| crystal | symmetry | case | method | remark | result | observed |
|---|---|---|---|---|---|---|
| ZnCd2Se2Te | P3m1 | (11-20) surface, 4.4 Å film | r2SCAN | - | ionisation energy 5.9 eV | - |
| (110)-oriented ReTe2 surface | Pa-3 | thickness t = 6.9 Å | PBE | - | average DOS within approximately ±0.2 eV of the Fermi level 1.040 states/eV per atom | - |
| MoCSi | I4mm | - | r2SCAN | - | a-axis lattice constant 2.955 Å; cell length c 8.622 Å | - |
| Mg3Ni3As4 | R3m | Al substitutional on Mg (Al_Mg), 1 in every 9 substituted | PBEsol | - | average DOS within approximately ±0.4 eV of the Fermi level 0.441 states/eV per atom | - |
| (11-20)-oriented BeZnS2 surface | R3m | thickness t = 5.4 Å | PBEsol | - | mean NN distance 2.098 Å; extent of the slab's atomic coordinates along the surface normal 4.035 Å; minimum interatomic distance 2.020 Å | - |
| (010)-oriented MgCd2C3N6 surface | C2/m | thickness t = 15.5 Å | HSE06@PBE | - | ionisation energy 5.7 eV | - |
| BaCaMo2O8 | I-4 | - | PBEsol | doubtful | formation energy -2.6 eV per atom | - |
| Al2PSb | Ima2 | As substituting for P (site 2 of 2), 1 in 8 | PBE | - | a-axis lattice constant 8.318 Å; unit-cell parameter b 8.335 Å; cell length c 11.74 Å; mean dopant–neighbour distance over the 4 closest atoms 2.520 Å; atomic volume change ΔΩ/Ω0 0.765 % | - |
| Pb6Te2SSe3 | Cm | - | PBE | - | longitudinal sound speed in the polycrystalline material 2.410 km/s; polycrystalline shear wave velocity 1.348 km/s; Debye temperature from elastic constants 138.9 K | - |
| CaTiO3 | R-3 | - | r2SCAN | - | formation energy -3.4 eV per atom | CaTiO3 (perovskite, Pnma): formation enthalpy = -397 kcal/mol, or -3.44 eV/atom (298 K) |
| HfNbZr2Ti2N6 | Pm | vanadium substitutional on Zr (site 1 of 2), 1 in every 4 substituted | r2SCAN | - | average DOS within approximately ±0.4 eV of the Fermi level 0.396 states/eV per atom; spin polarization around the Fermi energy 1.59 %; total spin moment ms of the cell 1.383 μB; maximum local spin moment 1.461 μB | - |
| r-BN | - | - | rev-vdW-DF2 | - | formation energy -1.4 eV per atom | formation enthalpy = -247.6 kJ/mol, or -1.283 eV/atom (r-BN (rhombohedral), 298 K, derived from measured w-BN to r-BN transformation enthalpy, transformation enthalpy calorimetry) |
| (010)-oriented CdHgZnTe3 surface | Cm | thickness t = 9.2 Å | PBE | - | CBM depth below vacuum 4.0 eV | - |
| Sc2GaN3 | Cmc21 | - | PBEsol | - | formation energy -1.4 eV per atom | - |
| alpha-MgCl2 | R-3m | sheet, 1 layer | WC | - | average electron effective mass 0.39 m0 | - |
| NbTi3O8 | P2/m | neutral O vacancy (V_O) (site 3 of 4), supercell of 24 atoms | PBE | doubtful | average DOS within approximately ±0.4 eV of the Fermi level 0.367 states/eV per atom | - |